orthorhombic Zn4SSe2Te (No. 25) by DFT (PBEsol) -> theoretical smallest direct gap 1.026 eV
AcHgO6I (P312), -1.5% biaxial strain in the (0001) plane by DD-PBE0+SOC -> theoretical smallest direct gap 4.104 eV
tetragonal gallium aluminum phosphide Ga2Al3P5 (No. 119), same cell size and shape as Ga2Al3As5 by DFT (LDA) -> theoretical smallest direct gap 1.353 eV
AsSBr (P-1), at 6 GPa by DFT (LDA) -> theoretical smallest direct gap 1.087 eV
monoclinic Cu2Ga2SO3 (No. 8), same cell size and shape as Cu2In2SO3 by evGW0@PBEsol -> theoretical smallest direct gap 1.627 eV
Rb3KS2 (P-4m2) by MS2 -> theoretical smallest direct gap 2.451 eV
orthorhombic In4P3Sb (No. 38) by TASK -> theoretical smallest direct gap 0.477 eV
tetragonal PbTiO3 (P4mm), -2% uniaxial strain along [100] by evGW0@r2SCAN -> theoretical smallest direct gap 3.927 eV